Calculated properties

| crystal | space group | case | functional | energy relative to the unstrained structure [meV per atom] | average of the two in-plane principal stresses (tension taken as positive) [GPa] |
|---|---|---|---|---|---|
| In$_{3}$PAsSb | Cm | +2.4% (100) biaxial strain | PBE | 10.16 | 2.083 |